Calculations on Ag3 Bi1 O4 (space group P4̄3n) with r2SCAN yield an Ag 4d orbital occupancy per atom of 9.5, a mean energy of the filled silver 4d states measured from the Fermi level of -3.85 eV, a Bi 6s orbital occupancy per atom of 1.8, a mean energy of the filled bismuth 6s states measured from the Fermi level of -9.68 eV, a Bi 6p orbital occupancy per atom of 1.4 and a mean energy of the filled bismuth 6p states measured from the Fermi level of -4.64 eV. With r2SCAN, we obtain for B1 Fe1 N1 Y1 (space group P4/nmm) a N 2p orbital occupancy per atom of 4.1 and a mean energy of the filled nitrogen 2p states measured from the Fermi level of -4.59 eV. Calculations on ordered Mg₀.₂₅Zn₀.₇₅O (space group Pmn2₁) with r2SCAN yield a Zn 3d orbital occupancy per atom of 9.9, a barycentre of the filled part of the Zn 3d band referenced to the valence band edge Ev of -4.33 eV, an O 2p orbital occupancy per atom of 5.4 and a barycentre of the filled part of the O 2p band referenced to the valence band edge Ev of -2.64 eV. With r2SCAN, we obtain for Gd1 Pt1 Rh1 (space group Imma) a Gd 5d orbital occupancy per atom of 2.1, a mean energy of the filled gadolinium 5d states measured from the Fermi level of -2.99 eV, a Gd 4f orbital occupancy per atom of 7.1, a mean energy of the filled gadolinium 4f states measured from the Fermi level of -5.46 eV, a Rh 4d orbital occupancy per atom of 8.3 and a mean energy of the filled rhodium 4d states measured from the Fermi level of -2.53 eV. Calculations on Cs4RbK3Cl8 (space group R-3m) with r2SCAN+rVV10 yield a Cl 3p orbital occupancy per atom of 5.8 and a barycentre of the filled part of the Cl 3p band referenced to the valence band edge Ev of -0.34 eV. Calculations on Au2 Ge1 In1 (space group R3̄m) with r2SCAN yield a Ge 4s orbital occupancy per atom of 1.7, a mean energy of the filled germanium 4s states measured from the Fermi level of -8.24 eV, a Ge 4p orbital occupancy per atom of 2.6 and a mean energy of the filled germanium 4p states measured from the Fermi level of -3.80 eV. Calculations on Cu2 Fe1 Pd6 (space group C2/m) with r2SCAN yield a Fe 3d orbital occupancy per atom of 6.3, a mean energy of the filled iron 3d states measured from the Fermi level of -4.13 eV, a Pd 4d orbital occupancy per atom of 9.4, a mean energy of the filled palladium 4d states measured from the Fermi level of -2.81 eV, a Cu 3d orbital occupancy per atom of 9.8 and a mean energy of the filled copper 3d states measured from the Fermi level of -2.24 eV. With r2SCAN, we obtain for Ag1 C2 Ga1 Nb4 (space group P6̄m2) a Ga 4p orbital occupancy per atom of 2.1, a mean energy of the filled gallium 4p states measured from the Fermi level of -2.99 eV, a C 2p orbital occupancy per atom of 3.1 and a mean energy of the filled carbon 2p states measured from the Fermi level of -4.75 eV.